{"compound": "monoclinic NiPt3SiGe3", "space_group": "Pm, #6", "method": "PET-OMat-S (machine-learned potential)", "bulk modulus K [GPa]": 142}
{"compound": "tetragonal GaBiLa2Br3", "space_group": "P4/mmm, #123", "method": "DFT-PBE", "near-Fermi-level density of states (DOS, window half-width ≈ 0.4 eV) [states/eV per atom]": 0.501}